Simulation summary

| Compound | Symmetry | Functional | Hill shear modulus [GPa] | Polycrystalline Young's modulus (Hill) [GPa] | C11 [GPa] | C12 [GPa] | C13 [GPa] | C33 [GPa] |
|---|---|---|---|---|---|---|---|---|
| Al2NP | R-3m | PET-OMAD-S (machine-learned potential) | 54.34 | 146.2 | 206.4 | 159.1 | 89.33 | 336.1 |